Calculations on the first transition state in the aqueous cleavage of the Al-N bond of Al(OH)2(H2O)-NHAl(OH)2(H2O) (a cluster model of AlN) by acetic acid (3 further explicit waters, etchant at 1 mol/L, a path on which the metal first binds the new group; at this point: Al-O forms and H transfer) with B3LYP-D4/C-PCM yield an Al–N_LG distance (LG: leaving group) of 1.992 Å, an imaginary frequency magnitude of 400 cm-1, an incipient Al–O bond length of 2.141 Å and a forming bond–leaving group bond angle of 179 deg.

With harmonic transition-state theory on rev-vdW-DF2, we obtain for the reaction Hf(N(CH3)2)3(NH3)* → Hf(HN(CH3)2)(N(CH3)2)2(NH2)* on Hf/N-terminated HfN(100) (remark: this method missed its lab check on barriers) a log10 of the forward rate constant in s⁻¹ at 200 °C of 5.4, a log10 of the forward rate constant in s⁻¹ at 300 °C of 6.9, a log10 of the forward rate constant in s⁻¹ at 400 °C of 7.9 and a common logarithm of the rate constant of the back reaction in s⁻¹ at 300 °C of 1.9.

Calculations on the Ge-vacancy pair (Ge_Al–V_O) in α-Al₂O₃ (spin-polarized, total moment 0 μB at charge state +3 and 1 μB at charge state +2, not the lowest-energy structure but a metastable one at charge state +2) with DFT-HSE06 (remark: one charge is never the lowest (negative U); the pair isn't bound at some charges; such values missed their lab check) yield an emission bandwidth at 0 K for electron capture by a center of charge +3 of 0.73 eV and an emission FWHM at 0 K for hole capture in charge state +2 of 0.74 eV.

Calculations on a surface Zn atom (bonded to 3 O, and to O of the adsorbate; 1.2 Å below the adsorbate-free surface's top heavy atom) beside the adsorbed product of the step O-SnCl3* + H2O → O-SnCl2(OH)* + HCl (earlier: SnCl4 binds at O-H and loses Cl as HCl) on hydroxylated wurtzite ZnO(0001), with 5.6 bridging OH per nm² (coverage 0.92 per nm²) with HSE06 ΔSCF on r²SCAN+rVV10 geometries (remark: its lab check passed, but had no case like this; the slab has an unscreened polarization field; the slab's own field lowers the top's lines by roughly 0.2 eV against the substrate's; its calibration, in a metal, may not carry over; the product may have lower forms) yield an EB(Zn 2p3/2) (adsorbate-free surface E_vac = 0, calibrated to one experimental line) of 1024.38 eV.

With HSE06//r²SCAN+rVV10, we obtain for the reaction O(surface) + 2 HF(g) → 2 F(surface) + H2O(g) on previously adsorbate-free (110) face of rutile-structure SnO₂ in which 2 fluorine atoms take the place of each of 3.1 oxygen atoms per nm² (in-plane supercell area: 1.29 nm2) (remark: not checked against measurements; sensitive to the slab's thickness) an average reaction energy from zero to this coverage of -1.74 eV and a mean differential reaction energy over the coverage step from 2.3 per nm² to this coverage of -1.35 eV.

Calculations on randomly placed Ge atoms on Mo sites in Mo (Im-3m) (12.0 per 100 lattice sites) with DFT-PBEsol yield a root mean square deviation (RMSD) of atomic positions from the lattice sites of 0.05 Å and a largest eigenvalue of the strain tensor relative to the volume-matched perfect crystal, in any cell, accurate to within 2 points of 0.2 %.

With ωB97M-V/SMD//B3LYP-D4, we obtain for the reaction of the OH⁻ anion with Si(OH)₂F–OSiH₃ (model compound for SiO₂) that cleaves the Si–O linkage in water (4 additional explicit water molecules, 1 M etchant, associative mechanism) (remark: this method missed its lab check) a Gibbs free energy of the reactant complex relative to the separated reactants at 25 °C of -33.9 kJ mol⁻¹, a ΔG‡(TS1) relative to separated reactants (Si–O formation + 2 H transfers, 25 °C) of 26.4 kJ mol⁻¹, a free energy of the adduct intermediate relative to the isolated reactants at 25 °C of -27.9 kJ mol⁻¹, a free energy of the second transition state (Si–O bond breaking) relative to the isolated reactants at 25 °C of 8.9 kJ mol⁻¹ and a ΔG of the product complex vs. separated reactants (25 °C) of -21.9 kJ mol⁻¹.

With RPBE//r²SCAN+rVV10, we obtain for the reaction 1/2 F2(g) → F(surface) on ZrN(100) surface carrying 14.3 adsorbed fluorine atoms per nm², with no adsorbates beforehand (in-plane supercell area: 0.84 nm2) (remark: not checked against measurements; a rebuilt layer, which a real surface needn't reach; the slab may be too thin) an average reaction energy from zero to this coverage of -4.12 eV and a mean differential reaction energy over the coverage step from 9.5 per nm² to this coverage of -3.59 eV.

With LAK on r²SCAN geometries, we obtain for an O atom (bonded to 3 In at 2.05 to 2.14 Å) in a-InGaZnO (In:Ga:Zn = 2:1:3) (undefected host, quenched structure no. 7) (remark: such values missed their lab check; a learned potential made the glass) an electric quadrupole coupling constant C_Q of the O-17 nucleus of 3.24 MHz.

Calculations on amorphous indium gallium zinc oxide (In:Ga:Zn = 1:3:6 in atomic ratio) with interstitial oxygen (site where the 0 charge state forms a peroxide anion, one O coordinated to three Zn at 1.92, 1.95 and 2.24 Å, the other to two Zn at 1.98 and 2.10 Å) with DD-PBE0 (remark: a learned potential made the glass; not checked against measurements, and a related check on crystals missed; a single hole may be bound too weakly; one site in one model; includes a lasting rearrangement of the glass) yield an effective correlation energy U of 0.08 eV.

Calculations on a Si atom (in C3H9Si; bonded to 3 C, and to N of the surface) of reacted SiMe3Cl (split into C3H9Si (on N) and Cl (on Si)) on pristine (10-10) facet of β-phase Si₃N₄ (0.76 nm⁻² coverage) with r²SCAN ΔSCF on r²SCAN+rVV10 geometries (remark: not checked against measurements; other products may be lower) yield a Si 2p3/2 photoelectron line shift in binding energy, with Si coordinated to 3 C and one Cl in TMCS vapor set to zero of -0.94 eV, an initial-state part of the Si 2p3/2 shift relative to Si bonded to 3 C and Cl in gaseous SiMe3Cl of 0.22 eV and a final-state component of the Si 2p3/2 XPS shift relative to Si with 3 C and Cl neighbors in gaseous chlorotrimethylsilane of -1.16 eV.

With DFT-HSE06, we obtain for the C-vacancy pair (C_P–V_P) in zinc blende InP (No. 216) (charge +1, spin 1/2, about Cs symmetry, nucleus: In with 3 P at 2.52 Å, 4.43 Å from the atom with the most spin, mean of 2 alike) (remark: this charge is never the stable one; the isotropic part lacks core polarization) a ¹¹⁵In isotropic hyperfine constant of 88.8 MHz and an anisotropic ¹¹⁵In hyperfine interaction constant b (A∥ = a + 2b) of 37.2 MHz.